{"formula": "NF3 adsorbed on NH2/NH3-terminated GaN(0001), 3 NH2 and 1 NH3 per 4 top Ga atoms", "case": "molecular adsorption, coverage 0.95 nm⁻²", "xc": "ωB97M-V//r²SCAN+rVV10", "remark": "not checked against measurements; the slab has an unscreened polarization field", "Ead (negative values indicate attraction to the surface) [eV]": -0.18}
{"formula": "zinc-blende gallium phosphide", "case": "substitutional potassium on the gallium site (K_Ga)", "xc": "r²SCAN with HSE06 band edges", "(-1/-2) level relative to the valence band maximum [eV]": 1.30, "(-1/-2) level's depth below the conduction band minimum [eV]": 0.96}
{"formula": "amorphous In-Ga-Zn oxide (In:Ga:Zn = 1:1:2)", "case": "O atom (bonded to 2 In and 1 Zn; 3.90 Å from the defect) at interstitial H (charge -1; as a hydroxyl; nearest metals Zn at 2.4 Å, In at 2.6 Å, In at 2.7 Å, Ga at 2.9 Å and Zn at 2.9 Å)", "xc": "r2SCAN", "remark": "not checked against measurements; a learned potential made the glass; it may ionize in a larger cell; metals trap two of the electrons, and in HSE06 such forms are almost never as stable as charge +1; includes a lasting rearrangement of the glass; without the cell's charged background, about 0.2 eV higher per unit of positive charge; with the core hole its sign may differ", "initial-state oxygen 1s core-electron binding energy minus its mean value in the film without defects [eV]": -0.23, "initial-state oxygen 1s core-electron binding energy minus that of the same atom without the defect [eV]": 0.04}
{"formula": "HCOOH* dissociation into HCO* and OH* on Mo(110) with 1.7 preadsorbed C6H6 per nm²", "case": "supercell area of 1.75 nm²", "xc": "rev-vdW-DF2", "remark": "this method missed its lab check on clean surfaces' barriers", "activation energy from the adsorbed reactant [eV]": 0.15, "activation barrier for the back reaction starting from separately adsorbed products [eV]": 1.56}
{"formula": "HfZrO4", "sg": "Pc", "case": "Al on Zr's site next to Ti on Hf's site, polar orthorhombic phase, Hf and Zr in alternate (001) planes, charge 0, spin 1/2, about C1 symmetry, nucleus: Hf with 7 O at 2.00 to 2.31 Å, 2.31 Å from the atom with the most spin", "xc": "PBEsol on HSE06 geometries", "remark": "a lower, rearranged state exists", "Voronoi spin population of the atom [electrons]": -0.007}
{"formula": "bare (111)-oriented iridium surface", "case": "C atom (bonded to 3 H and C; one of 2 alike) of intact adsorbed HNEt2, at a coverage of 0.98/nm²", "xc": "r²SCAN on r²SCAN+rVV10 geometries", "atoms-in-molecules (AIM) charge on C in the ground state [e]": -0.04, "net Bader charge of the core-ionized carbon atom, core-hole charge included [e]": -1.11, "ΔN_Bader of the adsorbate (core-hole state minus ground state, overestimates charge transfer)": 0.35, "spread of the C 1s initial-state shifts across like atoms (highest minus lowest) [eV]": 0.20}
{"formula": "a-InGaO (In:Ga = 1:5)", "case": "O atom (bonded to 3 Ga; 3.00 Å from the defect) at an O vacancy holding two H (charge +2; as one H on metal and a hydroxyl; the missing O was bonded to 3 Ga; nearest metals Ga at 1.9 Å, Ga at 2.2 Å, Ga at 2.3 Å, In at 3.5 Å and Ga at 3.7 Å)", "xc": "r2SCAN", "remark": "such values missed their lab check; a learned potential made the glass", "¹⁷O NMR quadrupolar coupling parameter C_Q [MHz]": 6.33, "electric-field-gradient (EFG) asymmetry η": 0.57}
{"formula": "Fe_6 on a bare (110)-oriented rutile TiO2 substrate", "case": "minimum-energy piled-up or vertical arrangement", "xc": "r²SCAN+rVV10", "remark": "depends on the slab's thickness", "shortest Fe-Fe distance in the cluster [angstrom]": 2.31, "distance to the nearest surface O atom [angstrom]": 1.98, "cluster net charge from Bader analysis [e]": 2.25, "total Hirshfeld spin moment of the cluster [μB]": 18.2, "binding energy of the cluster to the surface, relative to the free cluster in the same frozen geometry (positive if bound) [eV]": 7.88}